Calculated properties

| compound | symmetry | case | theory | result |
|---|---|---|---|---|
| YKSO | P2/m, monoclinic | - | PBEsol | vt (polycrystal) 3.330 km/s; ΘD (elastic) 394.1 K |
| PbSe | I4/mmm | neutral Se vacancy, under +1% of biaxial strain in the (001) plane, 32-atom cell | PBEsol | mean outward displacement of first-shell atoms from the defect site -0.035 Å; displacement d_max of the most displaced host atom 0.064 Å |
| In2Sc3N5 | C2/m, monoclinic | - | PBEsol | incompressibility 198 GPa |
| Nb2YLaO8 | C2, monoclinic | Mo_Nb (site 1 of 2), 1 out of 4 | PBEsol | theoretical maximum gap around the Fermi energy 2.579 eV; theoretical occupied-unoccupied gap 0.085 eV |
| tetragonal HfO2 | - | (100)-oriented surface, 7.1 Å slab | revPBE | ionisation energy 5.53 eV |
| AlInB2O6 | R-3 | - | LAK | theoretical energy gap 4.91 eV |
| WMoTe4 | Pm | sheet, 2 layers | PBE | density of states within about 0.2 eV of the Fermi energy 0.226 states/eV per atom |
| GeSi15 | P3m1, trigonal | V_Si⁰ (site 12 of 15), Ge-rich case, periodic cell with 48 atoms | MACE-MPA-0 (machine-learned potential) | formation enthalpy 2.19 eV |